Calculated properties

| formula | space group | case | theory | remark | result |
|---|---|---|---|---|---|
| hafnium orthosilicate | #141 | Ti_Hf–H_i center, ground-state structure at each charge state q | HSE06 hybrid DFT | not checked against measurements | P_min (q = +1, EF at VBM), lowest principal value of the elastic dipole tensor Pij (P > 0 for expansion) -10.5 eV; elastic dipole tensor, middle principal component, q = +1, EF at VBM, positive if the defect expands the lattice -5.9 eV; elastic dipole tensor, max. principal value (q = +1, EF at VBM, > 0 for expansion) -1.9 eV |
| Sb2/Ir(111) | - | most stable horizontal arrangement | r2SCAN+rVV10 | - | min. d(Sb–Sb), intracluster 3.53 Å; distance to the nearest surface Ir atom 2.59 Å; net Bader charge of the cluster 1.13 e; μ_spin(cluster), Hirshfeld 0.0 μB; binding energy of the cluster to the surface, relative to the free cluster in the same frozen geometry (positive if bound) 8.66 eV |
| clean Cu(111) | - | C atom (bonded to 3 H and O; one of 3 alike) of intact adsorbed SiPh(OMe)3, adsorption density 0.67 nm⁻² | PBEsol ΔSCF on r2SCAN+rVV10 geometries | not checked against measurements | core-level C 1s binding-energy shift (relative to C bonded to 3 H and O in gaseous SiPh(OMe)3, after adding the adsorbate-free surface's work function) -0.70 eV |
| a-Al2O3/a-InGaZn4O7 stack | - | O atom (bonded to 2 Zn at 1.89 to 1.93 Å and 1 In at 2.01 Å; 6.0 Å from the defect's centre; 6.3 Å into the amorphous InGaZn4O7 from the interface) at N on O's site with added H (charge +5; spin moment 1 μB; 6.7 Å into the amorphous InGaZn4O7 from the interface) in a stack | HSE06 ΔSCF | atoms' shifts narrowly missed their lab check; one small model of the interface; the mean of any spin-split line; includes a wider rearrangement of the stack; an unsure alignment; atoms move off their sites | change in the same atom's O 1s binding energy on introducing the defect 0.50 eV |
| baddeleyite (zirconium oxide) | - | N_O–Si_Zr center, charge 0, spin 1/2, on the O site with 4 Zr at a mean 2.21 Å, about C1 symmetry, nucleus: O with 1 Si at 1.65 Å and 2 Zr at 2.09 to 2.19 Å, 2.66 Å from the atom with the most spin | r2SCAN on HSE06 geometries | this charge is never the stable one; in a test radical the isotropic part was over 25% off the all-electron value | ¹⁷O Fermi contact term -7.33 MHz; axial component of the ¹⁷O hyperfine tensor, (A∥ − A_iso)/2 -4.01 MHz |
| first transition state in the aqueous cleavage of the Si-N bond of Si(SiH3)2(NH2)-NHSiH3 (a cluster model of silicon-rich nitride) by HF | - | 3 further explicit waters, etchant at 1 mol/L, associative path; at this point: Si-F forms | B3LYP-D4/C-PCM | - | Si-N bond distance (bond to the leaving group) 1.720 Å; magnitude of the unstable-mode frequency 99 1/cm; forming Si–F bond distance 2.217 Å; angle between the forming bond and the leaving-group bond 81 degrees |
| sinoite (disilicon dinitride oxide) | - | Al_Si–N_O center, charge 0, spin 1, about C1 symmetry, nucleus: N with 1 Si at 1.75 Å and 1 Al at 1.88 Å, part of the defect and with the most spin | DD-PBE0 on HSE06 geometries | - | ¹⁴N isotropic hyperfine coupling constant 21.1 MHz; axial part b of the ¹⁴N hyperfine interaction (A∥ = a_iso + 2b) -21.0 MHz; quadrupolar coupling constant CQ for nitrogen-14 -5.34 MHz; net spin within the atom's Voronoi cell 1.713 electrons |
| gaseous BCl(NEt2) | - | name: chloro(diethylamido)boron | G0W0@ωB97X-D3(BJ)//ωB97X-D3(BJ) | not checked against measurements | binding energy of occupied level 13, counted from the highest, with levels of like energy grouped 15.7 eV; binding energy of occupied level 14, counted from the highest, with levels of like energy grouped 16.6 eV; binding energy of occupied level 15, counted from the highest, with levels of like energy grouped 17.6 eV; binding energy of occupied level 16, counted from the highest, with levels of like energy grouped 20.2 eV; binding energy of occupied level 17, counted from the highest, with levels of like energy grouped 21.2 eV; binding energy of occupied level 18, counted from the highest, with levels of like energy grouped 23.6 eV |